DFT results

zinc-blende InAs in F-43m, Sn on As's site, charge -1 / PBEsol (remark: the host's gap nearly or wholly closes in this functional) / force constant k of the Sn–In stretch (4 nearest In atoms): 6.8 eV/Å²